Simulation summary

intermetallic ScZn2 in #194
functional: r²SCAN+rVV10//rev-vdW-DF2
remark: not checked against measurements; counts from a magnetic state of an element, which rev-vdW-DF2 finds nonmagnetic
Δ_fH at T = 298 K within the harmonic approximation: -0.401 eV per atom

B1 NbC
functional: optB88-vdW//rev-vdW-DF2
remark: not checked against measurements
Δ_fH at T = 298 K within the harmonic approximation: -0.633 eV per atom